hexagonal Al3PdCo2Zr3 (P-62m)
functional: HSEsol
theoretical band gap Eg: 0.00 eV